Relaxed structures from a DFT study of S on C's site next to S on C's site in C (Fd-3m)

They can include metastable forms and reference structures, such as a clean host or a free molecule. Learned potentials proposed many of the starting structures, and made any amorphous part.

A periodic cell (C254S2, charge +2), relaxed in DD-r2SCAN (17.3% exact exchange):
256
Lattice="-7.0916 7.0916 7.0916 7.0916 -7.0916 7.0916 7.0916 7.0916 -7.0916" pbc="T T T"
C 7.974 6.168 -4.398
C 6.167 7.975 -4.398
C 5.314 5.315 -3.539
C 8.869 5.297 -3.522
C 5.295 8.871 -3.522
C 4.431 4.432 -2.658
C 6.202 6.203 -2.652
C 7.977 4.422 -2.647
C 4.421 7.978 -2.647
C 7.092 1.772 -1.772
C 5.326 3.548 -1.776
C 8.861 3.541 -1.767
C 3.547 5.328 -1.776
C 7.093 5.318 -1.768
C 1.77 7.093 -1.772
C 5.317 7.094 -1.769
C 3.54 8.863 -1.767
C 6.208 0.887 -0.886
C 9.741 0.888 -0.889
C 4.449 2.669 -0.891
C 7.976 2.658 -0.885
C 11.499 2.675 -0.895
C 6.209 4.435 -0.886
C 9.746 4.433 -0.883
C 2.668 4.45 -0.891
C 0.886 6.209 -0.886
C 4.434 6.21 -0.886
C 2.656 7.977 -0.885
C 4.432 9.747 -0.883
C 2.674 11.5 -0.895
C 1.894 1.896 -0.128
C 3.559 0 0
C 7.091 0.003 0.003
C 5.327 1.776 -0.002
C 8.859 1.772 0
C 12.368 1.797 -0.004
C 7.093 3.547 -0.001
C -0.001 3.561 0
C 3.594 3.595 -0.009
C 10.625 3.553 0.001
C 1.775 5.328 -0.002
C 5.331 5.332 0
C 8.862 5.32 0.001
C 0.001 7.093 0.003
C 3.545 7.094 -0.001
C 1.771 8.861 0
C 5.319 8.863 0.001
C 3.552 10.626 0.001
C 1.796 12.369 -0.004
C 6.208 -0.886 0.888
C 9.741 -0.889 0.888
C 4.448 0.889 0.889
C 7.975 0.886 0.886
C 11.502 0.884 0.885
C 2.734 2.735 0.865
C 6.21 2.661 0.885
C 9.744 2.66 0.885
C 0.888 4.449 0.889
C 7.978 4.432 0.885
C 4.456 4.457 0.884
C -0.887 6.209 0.888
C 2.66 6.211 0.885
C 6.21 6.212 0.884
C 0.885 7.977 0.886
C 4.431 7.979 0.885
C 2.659 9.745 0.885
C 0.883 11.503 0.885
S 1.199 1.2 1.2
C 7.092 -1.772 1.772
C 5.327 -0.003 1.777
C 8.859 0 1.773
C 12.368 -0.004 1.797
C 3.582 1.779 1.78
C 7.093 1.77 1.77
C 10.626 1.775 1.776
C 8.862 3.544 1.77
C 1.778 3.583 1.78
C 5.328 3.552 1.77
C -0.004 5.328 1.777
C 3.551 5.329 1.77
C 7.092 5.319 1.768
C -1.773 7.093 1.772
C 1.769 7.094 1.77
C 5.318 7.094 1.768
C -0.001 8.861 1.773
C 3.543 8.863 1.77
C 1.774 10.627 1.776
C -0.006 12.369 1.797
C 1.894 -0.128 1.896
C -0.13 1.896 1.896
C 4.449 -0.891 2.669
C 7.976 -0.885 2.658
C 11.499 -0.895 2.675
C 2.734 0.865 2.735
C 6.21 0.885 2.661
C 9.744 0.885 2.66
C 0.864 2.735 2.735
C 4.447 2.665 2.665
C 7.977 2.651 2.651
C 11.512 2.664 2.664
C 2.664 4.449 2.665
C 6.208 4.43 2.653
C 9.75 4.43 2.653
C -0.893 4.45 2.669
C 0.884 6.211 2.661
C 4.429 6.21 2.653
C 7.978 6.202 2.65
C -0.886 7.977 2.658
C 2.65 7.978 2.651
C 6.201 7.979 2.65
C 0.884 9.745 2.66
C 4.429 9.751 2.653
C -0.896 11.5 2.675
C 2.662 11.513 2.664
C 5.326 -1.777 3.549
C 8.861 -1.768 3.542
C 7.093 -0.001 3.547
C 8.862 1.769 3.544
C 3.546 3.547 3.548
C 7.092 3.529 3.529
C 10.632 3.547 3.547
C -1.778 5.328 3.549
C 5.313 5.314 3.534
C 8.865 5.311 3.531
C -0.002 7.094 3.547
C 3.528 7.093 3.529
C 7.087 7.089 3.53
C -1.769 8.863 3.542
C 1.768 8.863 3.544
C 5.31 8.866 3.531
C 3.546 10.633 3.547
C -0.001 0 3.561
C 3.594 -0.009 3.595
C 10.625 0.001 3.553
C 1.778 1.779 3.584
C 5.328 1.77 3.552
C -0.01 3.595 3.595
C 1.769 5.329 3.552
C 0 10.626 3.553
C 4.431 -2.658 4.432
C 7.977 -2.648 4.422
C 6.209 -0.886 4.436
C 9.746 -0.883 4.434
C 0.888 0.889 4.449
C 7.978 0.884 4.432
C 2.664 2.665 4.449
C 6.208 2.652 4.43
C 9.75 2.653 4.43
C -2.659 4.432 4.432
C 4.429 4.431 4.431
C 7.979 4.399 4.399
C -0.887 6.21 4.436
C 2.651 6.209 4.43
C 6.197 6.199 4.407
C -2.649 7.978 4.422
C 0.883 7.979 4.432
C 4.398 7.98 4.399
C -0.884 9.747 4.434
C 2.651 9.751 4.43
C 2.668 -0.891 4.45
C 4.456 0.884 4.457
C -0.893 2.669 4.45
C 0.883 4.457 4.457
C 5.314 -3.54 5.315
C 8.869 -3.522 5.297
C 3.547 -1.777 5.328
C 7.093 -1.769 5.318
C 1.775 -0.003 5.329
C 5.331 0 5.332
C -0.004 1.776 5.329
C 3.551 1.77 5.329
C 7.092 1.768 5.319
C -1.778 3.548 5.328
C 5.313 3.534 5.314
C 8.865 3.531 5.311
C 1.769 3.552 5.329
C -3.541 5.315 5.315
C -0.002 5.332 5.332
C 3.533 5.314 5.314
C 7.09 5.263 5.264
C -1.77 7.094 5.318
C 1.767 7.094 5.319
C 5.262 7.091 5.264
C -3.523 8.871 5.297
C 3.53 8.866 5.311
C 8.051 6.088 6.088
C 6.086 8.052 6.088
C 7.974 -4.399 6.168
C 6.202 -2.652 6.203
C 0.886 -0.886 6.209
C 4.434 -0.886 6.21
C -0.887 0.887 6.209
C 2.66 0.885 6.211
C 6.21 0.884 6.212
C 0.884 2.661 6.211
C 4.429 2.652 6.21
C 7.978 2.65 6.203
C -0.887 4.435 6.21
C 2.651 4.43 6.21
C 6.197 4.407 6.199
C -2.653 6.203 6.203
C 0.882 6.212 6.212
C 4.406 6.199 6.199
C -4.4 7.975 6.168
S 7.009 7.01 7.01
C 5.317 -1.769 7.095
C 0.001 0.003 7.093
C 3.545 -0.001 7.094
C 1.769 1.77 7.094
C 5.318 1.768 7.094
C -0.002 3.547 7.094
C 3.528 3.529 7.093
C 7.087 3.53 7.089
C -1.77 5.318 7.095
C 1.767 5.319 7.094
C 5.262 5.263 7.091
C 3.529 7.089 7.089
C 6.167 -4.399 7.975
C 4.421 -2.648 7.979
C 2.656 -0.885 7.978
C 0.885 0.886 7.977
C 4.431 0.884 7.979
C -0.886 2.658 7.978
C 2.65 2.651 7.978
C 6.201 2.65 7.98
C -2.649 4.422 7.979
C 0.883 4.432 7.979
C 4.398 4.399 7.981
C -4.4 6.168 7.975
C 6.086 6.087 8.053
C 5.295 -3.522 8.871
C 3.54 -1.768 8.863
C 1.771 0 8.861
C -0.001 1.772 8.861
C 3.543 1.769 8.863
C -1.769 3.541 8.863
C 1.768 3.544 8.863
C 5.31 3.531 8.866
C -3.523 5.297 8.871
C 3.53 5.311 8.866
C 4.432 -0.883 9.747
C 2.659 0.885 9.746
C 0.884 2.66 9.746
C -0.884 4.433 9.747
C 4.429 2.653 9.751
C 2.651 4.43 9.751
C 3.552 0.001 10.626
C 1.774 1.775 10.628
C 3.546 3.547 10.633
C 0 3.553 10.626
C 2.674 -0.895 11.5
C 0.883 0.884 11.503
C -0.896 2.675 11.5
C 2.662 2.664 11.514
C 1.796 -0.004 12.37
C -0.006 1.797 12.37

A periodic cell (C254S2), relaxed in DD-r2SCAN (17.3% exact exchange):
256
Lattice="-7.0916 7.0916 7.0916 7.0916 -7.0916 7.0916 7.0916 7.0916 -7.0916" pbc="T T T"
C 6.2 6.199 -6.193
C 7.078 5.325 -5.315
C 5.315 7.091 -5.312
C 6.198 4.434 -4.429
C 4.428 6.204 -4.428
C 3.546 3.545 -3.544
C 7.083 3.551 -3.546
C 5.314 5.32 -3.543
C 3.544 7.092 -3.545
C 2.666 2.659 -2.654
C 6.202 2.662 -2.661
C 9.727 2.675 -2.664
C 4.431 4.432 -2.659
C 7.964 4.442 -2.66
C 2.66 6.206 -2.661
C 6.198 6.21 -2.658
C 4.429 7.98 -2.661
C 3.551 1.776 -1.772
C 7.09 1.776 -1.775
C 10.641 1.758 -1.75
C 1.785 3.546 -1.763
C 5.318 3.546 -1.773
C 8.85 3.548 -1.764
C 3.546 5.318 -1.774
C 7.084 5.323 -1.771
C 5.314 7.094 -1.773
C 3.54 8.865 -1.781
C 2.67 0.89 -0.88
C 6.205 0.892 -0.891
C 9.741 0.884 -0.873
C 4.435 2.662 -0.885
C 7.972 2.661 -0.883
C 2.664 4.434 -0.883
C 6.203 4.431 -0.887
C 4.43 6.202 -0.892
C 2.648 7.979 -0.899
C 0.928 2.653 -0.844
C 0.008 -0.009 0.02
C 3.549 0.012 -0.006
C 7.092 0.006 -0.003
C 10.637 -0.01 0.013
C 1.797 1.776 0.025
C 5.32 1.777 -0.001
C 8.86 1.772 0.006
C 0.009 3.546 0.013
C 3.55 3.547 0.005
C 7.089 3.544 0.001
C 1.773 5.318 0.001
C 5.319 5.314 -0.003
C 3.542 7.083 -0.013
C 1.729 8.871 -0.042
C 2.585 9.768 0.814
C 2.649 -0.866 0.878
C 6.204 -0.873 0.877
C 9.749 -0.89 0.893
C 0.891 0.89 0.899
C 4.434 0.893 0.886
C 7.976 0.888 0.888
C 11.523 0.882 0.895
C -0.883 2.659 0.895
C 2.672 2.661 0.9
C 6.204 2.66 0.887
C 9.752 2.656 0.887
C 0.889 4.434 0.893
C 4.435 4.432 0.889
C 7.981 4.426 0.885
C -0.889 6.206 0.888
C 2.658 6.204 0.887
C 6.206 6.192 0.878
C 0.872 7.979 0.877
C 4.416 7.983 0.864
C 0.865 11.533 0.878
C 3.394 8.838 1.623
C 7.099 -1.76 1.771
C 10.635 -1.778 1.779
C 3.526 -1.736 1.754
C 1.766 0.012 1.777
C 5.317 0.008 1.768
C 8.864 0.002 1.775
C 0 1.776 1.78
C 3.551 1.777 1.779
C 7.09 1.773 1.773
C 10.638 1.771 1.775
C -1.772 3.545 1.775
C 1.777 3.547 1.779
C 5.32 3.544 1.775
C 8.868 3.54 1.772
C -0.003 5.318 1.775
C 3.548 5.318 1.776
C 7.101 5.306 1.774
C -1.774 7.092 1.773
C 1.759 7.083 1.771
C 5.333 7.069 1.778
C -0.009 8.865 1.768
C -1.778 10.631 1.779
C 1.735 10.657 1.754
C 2.585 -2.586 2.643
C 6.199 -2.637 2.645
C 2.635 7.983 2.644
S 4.407 9.774 2.636
C 9.75 -2.661 2.663
C 0.86 -0.862 2.662
C 4.423 -0.873 2.652
C 7.981 -0.881 2.658
C -0.894 0.893 2.664
C 2.657 0.893 2.663
C 6.203 0.888 2.658
C 9.75 0.886 2.659
C -2.658 2.657 2.66
C 0.887 2.662 2.663
C 4.433 2.659 2.662
C 7.978 2.656 2.657
C -0.887 4.432 2.659
C 2.66 4.432 2.663
C 6.209 4.424 2.66
C -2.657 6.204 2.657
C 0.88 6.202 2.658
C 4.441 6.196 2.67
C -0.889 7.98 2.658
C -2.66 9.749 2.662
C 0.872 9.759 2.652
C 5.307 -1.764 3.536
C 8.869 -1.769 3.547
C 1.729 -1.73 3.539
C -0.015 0.014 3.548
C 3.54 0.008 3.546
C 7.088 0 3.543
C -1.776 1.775 3.546
C 1.771 1.777 3.549
C 5.315 1.773 3.544
C 8.862 1.77 3.542
C -3.541 3.54 3.542
C -0.002 3.546 3.546
C 3.546 3.544 3.548
C 7.092 3.54 3.543
C -1.771 5.32 3.542
C 1.768 5.314 3.547
C -3.541 7.091 3.543
C -0.001 7.094 3.543
C -1.774 8.867 3.544
C 1.763 8.875 3.536
C 7.113 -3.55 3.561
C 3.395 -3.396 3.572
C 5.325 5.306 3.554
C 3.549 7.069 3.561
C 7.99 -2.651 4.435
C 4.416 -2.637 4.428
C 2.648 -0.873 4.432
C 6.201 -0.886 4.429
C 0.88 0.892 4.434
C 4.429 0.888 4.431
C 7.972 0.885 4.427
C -0.889 2.662 4.431
C 2.659 2.66 4.433
C 6.198 2.655 4.426
C 9.749 2.657 4.426
C -2.658 4.434 4.426
C 0.884 4.431 4.431
C 4.431 4.424 4.437
C 7.983 4.42 4.429
C -4.421 6.199 4.429
C -0.886 6.21 4.427
C 2.65 6.192 4.435
C -2.656 7.984 4.426
C 0.885 7.981 4.429
C 6.223 6.169 4.451
C 6.354 -4.406 4.583
C 4.405 7.828 4.582
C 5.333 -3.55 5.342
C 3.542 -1.76 5.327
C 7.09 -1.772 5.319
C 1.768 0.006 5.32
C 5.314 0 5.317
C 8.86 -0.001 5.313
C -0.003 1.776 5.319
C 3.544 1.773 5.318
C 7.077 1.772 5.305
C 1.773 3.544 5.318
C 5.315 3.54 5.32
C 8.857 3.542 5.307
C -1.774 3.551 5.311
C -3.543 5.325 5.307
C 0 5.323 5.313
C 3.545 5.306 5.329
C 7.099 5.299 5.328
C -5.3 7.083 5.328
C -1.773 7.105 5.305
C 1.771 7.092 5.319
C 7.163 -5.336 5.392
C 5.335 7.019 5.392
C 6.223 -6.224 6.242
C 4.441 -4.442 6.214
C 2.658 -2.659 6.207
C 6.206 -2.651 6.218
C 0.884 -0.885 6.205
C 4.43 -0.881 6.209
C 7.976 -0.886 6.204
C -0.891 0.89 6.205
C 2.66 0.888 6.204
C 6.198 0.885 6.2
C -2.668 2.667 6.192
C 0.889 2.661 6.2
C 4.428 2.656 6.207
C 7.952 2.657 6.181
C -4.442 4.441 6.185
C -0.888 4.442 6.192
C 2.657 4.426 6.209
C 6.2 4.42 6.211
C -6.202 6.201 6.21
C -2.658 6.23 6.181
C 0.885 6.206 6.204
C 4.438 6.163 6.248
C -1.781 5.361 7.049
C 5.325 -5.326 7.105
C 3.548 -3.549 7.092
C 1.773 -1.774 7.092
C 5.319 -1.769 7.097
C -0.001 0 7.091
C 3.546 0.002 7.093
C 7.084 -0.001 7.088
C -1.784 1.783 7.083
C 1.777 1.772 7.088
C 5.314 1.77 7.091
C 0.007 3.548 7.079
C 3.543 3.54 7.097
C 7.078 3.542 7.086
C -3.566 3.565 7.055
C -5.324 5.323 7.088
C 1.772 5.318 7.093
C 5.315 5.294 7.117
C -2.678 4.505 7.906
C 4.435 -2.661 7.978
C 2.664 -0.89 7.977
C 0.898 0.884 7.97
C 4.431 0.886 7.979
C -0.892 2.675 7.956
C 2.658 2.656 7.98
C 6.198 2.657 7.977
C 0.886 4.432 7.978
C 4.43 4.419 7.992
C -1.748 3.696 8.715
C 3.55 -1.778 8.863
C 1.785 -0.01 8.865
C 0.021 1.758 8.869
C 3.546 1.771 8.866
C 1.772 3.543 8.868
C 2.672 -2.673 9.75
C -0.738 0.737 9.725
C 0.928 -0.929 9.758
C 2.666 0.882 9.752
C 0.894 2.649 9.762
C 1.797 -1.798 10.635
C 1.785 1.765 10.645
C 0.072 -0.073 10.655
S -1.75 1.75 10.661
C 0.922 0.868 11.543

A periodic cell (C254S2, charge +2), relaxed in r2SCAN:
256
Lattice="-7.1201 7.1201 7.1201 7.1201 -7.1201 7.1201 7.1201 7.1201 -7.1201" pbc="T T T"
C 8.006 6.193 -4.416
C 6.192 8.007 -4.416
C 5.335 5.336 -3.553
C 8.905 5.318 -3.536
C 5.317 8.907 -3.536
C 4.449 4.45 -2.668
C 8.009 4.44 -2.658
C 6.227 6.228 -2.663
C 4.439 8.011 -2.658
C 7.12 1.779 -1.779
C 5.348 3.563 -1.783
C 8.897 3.556 -1.774
C 3.562 5.349 -1.783
C 7.122 5.339 -1.775
C 1.778 7.121 -1.779
C 5.338 7.123 -1.775
C 3.555 8.898 -1.774
C 6.233 0.891 -0.889
C 9.78 0.891 -0.893
C 4.467 2.68 -0.895
C 8.008 2.668 -0.888
C 11.545 2.686 -0.898
C 2.679 4.468 -0.895
C 6.234 4.453 -0.889
C 9.785 4.451 -0.887
C 0.89 6.234 -0.889
C 4.452 6.235 -0.889
C 2.667 8.009 -0.888
C 4.45 9.786 -0.886
C 2.685 11.546 -0.898
C 1.903 1.904 -0.128
C 3.574 0 0
C 7.12 0.003 0.003
C 5.349 1.784 -0.002
C 8.895 1.78 0
C 12.418 1.805 -0.004
C -0.001 3.575 0
C 3.608 3.609 -0.008
C 7.122 3.561 -0.001
C 10.668 3.568 0.001
C 1.782 5.35 -0.002
C 5.352 5.353 0
C 0.001 7.121 0.003
C 3.56 7.123 -0.001
C 1.778 8.896 0
C 3.566 10.669 0.001
C 1.804 12.419 -0.004
C 6.233 -0.89 0.891
C 9.78 -0.893 0.892
C 4.466 0.893 0.893
C 8.007 0.89 0.89
C 11.548 0.888 0.888
C 2.744 2.745 0.869
C 6.235 2.672 0.889
C 9.783 2.671 0.889
C 8.01 4.45 0.888
C 0.892 4.467 0.893
C 4.474 4.475 0.888
C -0.891 6.234 0.891
C 2.67 6.236 0.889
C 6.235 6.236 0.887
C 0.888 8.009 0.89
C 4.449 8.011 0.888
C 2.67 9.784 0.889
C 0.887 11.549 0.888
S 1.195 1.196 1.196
C 7.12 -1.779 1.779
C 5.349 -0.002 1.784
C 8.895 0 1.78
C 12.418 -0.004 1.805
C 3.596 1.786 1.787
C 7.121 1.777 1.777
C 10.669 1.783 1.783
C 1.785 3.598 1.787
C 5.349 3.566 1.777
C 8.897 3.558 1.777
C -0.004 5.35 1.784
C 7.121 5.34 1.775
C 3.565 5.35 1.777
C -1.78 7.121 1.779
C 1.776 7.123 1.777
C 5.339 7.122 1.775
C -0.001 8.896 1.78
C 3.557 8.898 1.777
C 1.781 10.67 1.783
C -0.005 12.419 1.805
C 1.903 -0.128 1.904
C -0.129 1.904 1.904
C 4.467 -0.895 2.68
C 8.008 -0.888 2.669
C 11.545 -0.898 2.686
C 2.744 0.869 2.745
C 6.235 0.889 2.672
C 9.783 0.888 2.671
C 0.868 2.745 2.745
C 4.465 2.676 2.676
C 8.009 2.662 2.662
C 11.558 2.674 2.675
C 6.233 4.448 2.663
C 9.789 4.448 2.663
C -0.896 4.468 2.68
C 2.675 4.466 2.676
C 0.888 6.236 2.672
C 4.447 6.234 2.663
C 8.01 6.227 2.661
C -0.889 8.009 2.669
C 2.66 8.01 2.662
C 6.226 8.012 2.661
C 0.887 9.784 2.671
C 4.447 9.79 2.663
C -0.899 11.546 2.686
C 2.673 11.56 2.675
C 7.121 3.543 3.544
C 5.334 5.335 3.548
C 8.9 5.332 3.545
C 3.542 7.122 3.544
C 7.116 7.117 3.544
C 5.331 8.902 3.545
C 5.348 -1.783 3.563
C 8.897 -1.775 3.556
C -0.001 0 3.576
C 3.608 -0.008 3.609
C 7.122 -0.001 3.561
C 10.668 0.001 3.568
C 1.785 1.786 3.598
C 5.349 1.777 3.566
C 8.897 1.777 3.558
C -0.01 3.609 3.609
C 3.561 3.562 3.562
C 10.674 3.561 3.561
C -1.785 5.349 3.563
C 1.776 5.35 3.566
C -0.002 7.123 3.561
C -1.776 8.898 3.556
C 1.775 8.898 3.558
C 0 10.669 3.568
C 3.56 10.675 3.561
C 4.449 -2.668 4.45
C 8.009 -2.658 4.44
C 6.233 2.663 4.448
C 9.789 2.663 4.448
C -2.67 4.45 4.45
C 4.447 4.448 4.449
C 8.011 4.416 4.416
C 2.662 6.234 4.448
C 6.222 6.224 4.425
C -2.659 8.011 4.44
C 4.415 8.012 4.416
C 2.662 9.79 4.448
C 2.679 -0.895 4.468
C 6.234 -0.889 4.454
C 9.785 -0.887 4.452
C 0.892 0.893 4.467
C 4.474 0.888 4.475
C 8.01 0.888 4.45
C -0.896 2.68 4.468
C 2.675 2.676 4.466
C 0.886 4.475 4.475
C -0.891 6.235 4.454
C 0.887 8.011 4.45
C -0.888 9.786 4.452
C 5.335 -3.554 5.336
C 8.905 -3.536 5.318
C 3.562 -1.783 5.349
C 7.122 -1.776 5.34
C 7.121 1.775 5.341
C 5.334 3.548 5.336
C 8.9 3.545 5.332
C -1.785 3.563 5.349
C -3.555 5.336 5.336
C 3.547 5.335 5.336
C 7.119 5.284 5.284
C -1.777 7.123 5.34
C 1.774 7.122 5.341
C 5.283 7.12 5.284
C -3.537 8.907 5.318
C 3.543 8.902 5.332
C 1.782 -0.002 5.35
C 5.352 0 5.354
C -0.004 1.784 5.35
C 3.565 1.777 5.35
C 1.776 3.566 5.35
C -0.002 5.353 5.354
C 8.084 6.112 6.112
C 6.111 8.086 6.112
C 8.006 -4.416 6.193
C 6.227 -2.663 6.228
C 0.89 -0.89 6.234
C 4.452 -0.889 6.235
C -0.891 0.891 6.234
C 2.67 0.889 6.236
C 6.235 0.887 6.237
C 0.888 2.672 6.236
C 4.447 2.663 6.235
C 8.01 2.661 6.228
C 2.662 4.448 6.235
C 6.222 4.424 6.224
C -0.891 4.453 6.235
C -2.664 6.228 6.228
C 0.886 6.236 6.237
C 4.423 6.224 6.224
C -4.417 8.007 6.193
S 7.032 7.033 7.034
C 1.778 -1.779 7.122
C 5.338 -1.776 7.123
C 0.001 0.003 7.121
C 3.56 -0.001 7.123
C -1.78 1.779 7.122
C 1.776 1.777 7.123
C 5.339 1.775 7.122
C 3.542 3.543 7.122
C 7.116 3.544 7.117
C -0.002 3.561 7.123
C -1.777 5.339 7.123
C 1.774 5.34 7.122
C 5.283 5.284 7.12
C 3.543 7.117 7.117
C 6.192 -4.416 8.008
C 4.439 -2.658 8.011
C 2.667 -0.888 8.01
C 0.888 0.89 8.009
C 4.449 0.888 8.011
C -0.889 2.668 8.01
C 2.66 2.662 8.01
C 6.226 2.661 8.012
C -2.659 4.44 8.011
C 0.887 4.45 8.011
C 4.415 4.416 8.013
C -4.417 6.193 8.008
C 6.111 6.112 8.086
C 5.317 -3.536 8.907
C 3.555 -1.775 8.898
C 1.778 0 8.896
C -0.001 1.78 8.896
C 3.557 1.777 8.899
C 5.331 3.545 8.902
C -1.776 3.556 8.898
C 1.775 3.558 8.899
C -3.537 5.318 8.907
C 3.543 5.332 8.902
C 4.45 -0.887 9.786
C 2.67 0.888 9.785
C 0.887 2.671 9.785
C 4.447 2.663 9.79
C 2.662 4.448 9.79
C -0.888 4.451 9.786
C 3.566 0.001 10.669
C 1.781 1.783 10.67
C 0 3.568 10.669
C 3.56 3.561 10.676
C 2.685 -0.898 11.547
C 0.887 0.888 11.549
C -0.9 2.686 11.547
C 2.673 2.674 11.56
C 1.804 -0.004 12.419
C -0.005 1.805 12.419
